According to SG4, the (001) surface plane of orthorhombic YInO₃ (Pnma) (8.2-Å-thick slab) has a CBM depth below vacuum of 3.74 eV.
At the HSE06 level, an isolated sheet of triclinic CoSb₂F₁₂ (P-1) (1-layer) shows a CBM depth below vacuum of 5.35 eV.
According to WC, the (010) surface plane of monoclinic Pb₃CdSnTe₅ (Cm) (9.0-Å-thick slab) has a CBM depth below vacuum of 3.81 eV.
According to r2SCAN+D3(BJ), the (010) surface plane of monoclinic CuBiO₂ (C2/m) (9.0-Å-thick slab) has a CBM depth below vacuum of 3.18 eV.